| Crystal | System | Functional | Remark | ¹⁷O C_Q [MHz] |
|---|---|---|---|---|
| a-InGaZnO<sub>4</sub> at a low density of 5.24 g/cm³ | O atom (bonded to 1 In, 1 Ga and 2 Zn at 1.94 to 2.17 Å), melt-quench model no. 2, without defects | r²SCAN with semicore states | such values missed their lab check; a learned potential made the glass | 1.67 |